BaAuGe3 (space group I4mm), on the lattice of BaIrGe3 | MS-B86bl | density of states within about 0.2 eV of the Fermi level 0.211 states/eV per atom
RbLaSe2 (space group P-3m1, trigonal) | DFT-HSE06 | theoretical smallest direct gap 3.502 eV
InAl2NAs2 (space group I-4m2, tetragonal) | MS2 | volume 19.0 Å³/atom
Y2CuZnSb2O2 (space group P-4m2, tetragonal) | DFT-HSE06 | energy of formation -1.82 eV/atom